## TiVCl4 (space group P2/m)
r²SCAN+U+rVV10 results
average volume per atom: 21.6 Å³/atom

## KI (space group Pm-3m)
r²SCAN+rVV10 results
D_calc: 3.62 g/cm^3
decomposition energy ΔEd (compound minus competing phases): 41 meV/atom
atomisation energy per atom: 2.84 eV per atom
expt.: KI (Fm-3m): cohesive energy = 527 kJ/mol (heats of formation); KI (rock salt, Fm-3m): density = 3.125 g/cm³ (295 K, X-ray)

## TiTa8Te (space group P4/nmm), compare: mixture
PBE against the same mixture results
PBE energy relative to the mixture of competing phases: 22 meV/atom

## Li5Cu2O4(O2)2 (space group Amm2)
DFT (PBE) results
E_form: -1.13 eV per atom